Q: What does DFT-r2SCAN give for Cr₂SrO₅ (P2₁/m, monoclinic)?
A: The V/N is 12.8 Å^3/atom.